First-principles data

Within transition-state theory on optB88-vdW//r2SCAN+rVV10, tricarbonyl(trimethylenemethane)ruthenium adsorbed on a full inhibitor layer of butanethiol (bound by BuSH + OH* → C4H9S* + H2O; 3.3 per nm²) on amorphous HfO2 with 6.7 OH per nm² (1.19 nm² cell, gas at 10 Pa) (remark: not checked against measurements; one patch of a glass that a learned potential made; with estimated vibrations) is found to have a log10 of the equilibrium fractional coverage of the molecular (non-dissociated) precursor state at 250 °C, ignoring its reactions of -6.4.
H_i in alpha-quartz silica in P3_221 (global-minimum configuration found for each charge state) was studied in DD-r2SCAN (remark: not checked against measurements), where its (+1/-1) CTL above the VBM equals 6.89 eV, its ∂(ε(+1/-1) − E_VBM)/∂P equals 61 meV/GPa and its pressure coefficient of the (+1/-1) transition level relative to the conduction band, as depth below the CBM equals 68 meV/GPa.
the elementary step CH3N(C)CH2CH(CH2)O* + * → CH3N(C)CH2CHCH2* + O* on Ni(111) was studied in optB88-vdW//rev-vdW-DF2 (remark: the same calculation in rev-vdW-DF2 missed its lab check), where its forward barrier Ea,fwd, referenced to the adsorbed reactant equals 0.42 eV.
The reaction Ru(EtCp)2 → C14H17Ru* + H* (by C-H scission; Ru(EtCp)2 = bis(ethylcyclopentadienyl)ruthenium) at a full inhibitor layer of hexanethiol (bound by HexSH → C6H13S* + ½ H2; 5.7 per nm²) on clean Ru(0001) (1.57 nm² slab cell, gas phase at 10 Pa) was studied in transition-state theory on optB88-vdW//r2SCAN+rVV10 (remark: not checked against measurements; a structure isn't fully relaxed; from a constrained structure, not a true saddle; the inhibitors move aside, over an unknown barrier; with estimated vibrations), where its Arrhenius Ea of the reaction from the adsorbed state at 250 °C equals 6.47 eV, its decadic logarithm of the rate coefficient in s⁻¹ for reaction out of the adsorbed state at 250 °C equals -49.5 and its lg of the reactive collision probability at the surface at 250 °C equals -63.3.
The reaction Si-H* + Si2H6 → Si-SiH3* + SiH4 (ligand exchange on a hydrogen-ended surface) on Si(100)-(2×1) with a monolayer of hydrogen (one H on every dimerized Si) (A_cell = 1.18 nm²) was studied in transition-state theory on HSE06-D3(BJ)//r2SCAN+rVV10 (remark: not checked against measurements), where its decadic logarithm of the rate of passage over the barrier (s⁻¹ per empty site) starting from gas at 1 Torr and 100 °C equals -21.3, its decadic logarithm of the rate of passage over the barrier (s⁻¹ per empty site) starting from gas at 1 Torr and 200 °C equals -16.3, its decadic logarithm of the rate of passage over the barrier (s⁻¹ per empty site) starting from gas at 1 Torr and 300 °C equals -13.1, its decadic logarithm of the rate of passage over the barrier (s⁻¹ per empty site) starting from gas at 1 Torr and 400 °C equals -10.8, its common logarithm of the rate coefficient in s⁻¹ for reaction from the adsorbed state at T = 100 °C equals -17.1 and its common logarithm of the rate coefficient in s⁻¹ for reaction from the adsorbed state at T = 200 °C equals -10.8.
Within RPBE//rev-vdW-DF2, AlCl3 in C2/m (remark: not checked against measurements) is found to have an enthalpy of formation at 298 K from solid Al and Cl2 gas at 1 bar (harmonic approximation) of -1.409 eV atom⁻¹.
a freestanding ZrO2 membrane with (100) faces and 6 cation layers, derived from the antipolar orthorhombic Pbca polymorph (NH3 adsorbed on both surfaces at 2 per 27 Å² each, indexed to lattice parameters 10.1, 5.3 and 5.1 Å) was studied in r2SCAN+rVV10 (remark: not checked against measurements; sensitive to the arrangement of H; the k-mesh can miss a band edge), where its average bulk-based EA of the two surfaces equals 0.30 eV.
Within r2SCAN+rVV10, a freestanding Hf0.5Zr0.5O2 membrane with (010) faces and 6 cation layers, derived from the antipolar orthorhombic Pbca polymorph (10.0 x 5.2 x 5.1 Å reference cell for hkl, interleaved Hf and Zr planes, top and bottom surfaces each with 5 H2O adsorbed per 51 Å² cell) (remark: not checked against measurements; some molecules are loosely bound and turn easily; sensitive to the arrangement of H) is found to have a Δd_1,2/d_bulk (cation layers counted from the higher-vacuum-level face) of 0.6 %, a Δd_2,3/d_bulk (cation layers counted from the higher-vacuum-level face) of 0.0 %, a Δd_3,4/d_bulk (cation layers counted from the higher-vacuum-level face) of 0.0 %, a Δd_4,5/d_bulk (cation layers counted from the higher-vacuum-level face) of 0.0 % and a Δd_5,6/d_bulk (cation layers counted from the higher-vacuum-level face) of 0.6 %.